Calculated properties

DFT-r2SCAN predicts that LiNbO₂F₂ (#14) has an electron density of states mass of 5.7 m_e, an effective density of conduction states at 300 K of 3.4e+20 per cm³, a distance to the next conduction band of 0.00 eV, a hole mass of 6.1 m_e, a hole density of states mass of 14 m_e and an effective density of valence states at 300 K of 1.3e+21 per cm³. DFT-r2SCAN predicts that RaMg₂RuH₈ (#131) has an electron density of states mass of 0.70 m_e, an effective density of conduction states at 300 K of 1.5e+19 per cm³, a distance to the next conduction band of 0.37 eV, a hole mass of 5.1 m_e, a hole density of states mass of 11 m_e and an effective density of valence states at 300 K of 8.7e+20 per cm³. r²SCAN shifted to the HSE06 gap gives KIn3S5 (C2/m) a refractive index at long wavelengths of 2.44, an electronic permittivity of 5.95, a refractive index at 589 nm of 2.61, a birefringence at long wavelengths of 0.049, a birefringence at 589 nm of 0.055 and an onset of direct absorption at 1 per μm of 2.76 eV. r²SCAN+U predicts that Cs2LiCeI6 (Fm-3m) has a field gradient Vzz (Cs) of 0.00 ×10²¹ V/m², a field gradient Vzz (Li) of 0.00 ×10²¹ V/m², a field gradient Vzz (Ce) of 0.00 ×10²¹ V/m², a field gradient Vzz (I) of 12.4 ×10²¹ V/m², a field gradient's asymmetry (I) of 0.00 and a quadrupole coupling size (I) of 206 MHz. DFT-r2SCAN predicts that TaTcRuSi (#216) has a volume of 14 Å³ per atom. DFT-r2SCAN predicts that Fe₆CoSi (#123) has an interband ε2 (0.5 eV) of 53, an interband ε2 (0.75 eV) of 36, an interband ε2 (1 eV) of 43, an interband ε2 (1.25 eV) of 40, an interband ε2 (1.5 eV) of 24 and an interband ε2 (2 eV) of 21. DFT-r2SCAN gives TiV₂W (#225) a mean spins with what they induce (V) of 1.39 μB. DFT-r2SCAN predicts that Sc₄IrGa₃ (#123) has a plasma frequency of 3.45 eV, a rms Fermi velocity of 4.40 ×10⁵ m/s, a resistivity times mean free path of 19.7 ×10⁻¹⁶ Ω m², a lowest plasma frequency of 2.78 eV, a highest plasma frequency of 3.74 eV and a resistivity times mean free path along best axis of 17.0 ×10⁻¹⁶ Ω m².